Calculated properties

Task: estimate the GAM result for Cl substituting for O in K3MoO3F3 (R3) (1 in 12).
Answer: net spin moment of the cell 1 μB and largest spin moment on one atom 0.822 μB

Q: What does HSE give for substitutional Al on the Cd site (site 4 of 5) in Cd5S2Se3 (Cm, No. 8) (1 in 15) (remark: doubtful)?
A: The net spin moment of the cell is 0.000 μB and the largest spin moment on one atom is 0.000 μB.

Q: What does GGA-PBEsol give for a neutral Al vacancy in CaGaAlS4 (Cmcm) (56-atom cell)?
A: The net spin moment of the cell is 1 μB and the largest spin moment on one atom is 0.163 μB.

Task: estimate the r²SCAN result for a neutral In vacancy (site 1 of 3) in In6AlPAs6 (Imm2) (28-atom cell).
Answer: net spin moment of the cell 0.926 μB and largest spin moment on one atom 0.445 μB

Task: estimate the GGA-PBEsol result for substitutional N on the O site (site 2 of 2) in Gd3O6Y (R-3, No. 148) (8.33% N).
Answer: net spin moment of the cell 43 μB and largest spin moment on one atom 6.863 μB

Q: What does GGA-PBEsol give for P substituting for Se (site 1 of 2) in CdSe (Pmmn) (1 in 12) (remark: doubtful)?
A: The net spin moment of the cell is 0.405 μB and the largest spin moment on one atom is 0.085 μB.

Q: What does GGA-PBEsol give for substitutional C on the N site (next to 3 Ga and 3 In) in GaIn2N6Sc3 (P-3m1, No. 164) (1 in 18) (remark: doubtful: the moment doesn't fit the electron count, so bands are partly filled on this k-mesh)?
A: The net spin moment of the cell is 0.889 μB and the largest spin moment on one atom is 0.281 μB.

Task: estimate the PBEsol+U result for In substituting for V in LaVO4 (P21/c) (25% In) (remark: doubtful: the moment doesn't fit the electron count, so bands are partly filled on this k-mesh).
Answer: net spin moment of the cell 0.945 μB and largest spin moment on one atom 0.647 μB

Task: estimate the r²SCAN result for Te substituting for Br in Ba2CN2Br2 (C2/m) (1 in 8).
Answer: net spin moment of the cell 1 μB and largest spin moment on one atom 0.646 μB

Q: What does LDA give for substitutional Zn on the Li site in CrLiO4Rb (P6_3, No. 173) (1 in 6)?
A: The net spin moment of the cell is 1 μB and the largest spin moment on one atom is 0.224 μB.

Q: What does TM give for Co substituting for Cu in CuBS2 (I-42d) (1 in 8)?
A: The net spin moment of the cell is 1.999 μB and the largest spin moment on one atom is 1.659 μB.

Q: What does SOGGA give for substitutional Mg on the Ga site in BiGaO3 (P2_1/c, No. 14) (1 in 8)?
A: The net spin moment of the cell is 1 μB and the largest spin moment on one atom is 0.159 μB.

Task: estimate the GGA-PBEsol result for W substituting for Ta in BaTa2O6 (C2/m) (1 in 12).
Answer: net spin moment of the cell 1 μB

Q: What does GGA-PBEsol give for a neutral vacant Zn site in RbSb2TlZn2 (P-3m1, No. 164) (24-atom cell) (remark: doubtful: the moment doesn't fit the electron count, so bands are partly filled on this k-mesh)?
A: The net spin moment of the cell is 1.164 μB and the largest spin moment on one atom is 0.101 μB.

Q: What does GGA-PBEsol give for Ni substituting for P in Zn2PN3 (Cmc21) (25% Ni)?
A: The net spin moment of the cell is 1 μB and the largest spin moment on one atom is 0.507 μB.

Q: What does BEEF-vdW give for substitutional Ca on the Ti site in lithium niobate-type MgO3Ti (1 in 8)?
A: The net spin moment of the cell is 2 μB and the largest spin moment on one atom is 0.470 μB.